First-principles data

adsorbed CHCHCHCHCH on Si-terminated Mo5Si3(110); rev-vdW-DF2; net Bader charge on the adsorbate: -1.51 e; work function change on adsorption (one adsorbate per 1.01 nm²): -0.52 eV; highest harmonic wavenumber of the adsorbate: 2999 cm-1
Mo((CH3)3CN)2(N(CH3)2)2(NH) adsorbed on Mo/N-terminated β-Mo2N(001); rev-vdW-DF2; net Bader charge on the adsorbate: -1.17 e; work function change on adsorption (one adsorbate per 1.62 nm²): -1.10 eV; highest harmonic wavenumber of the adsorbate: 3370 cm-1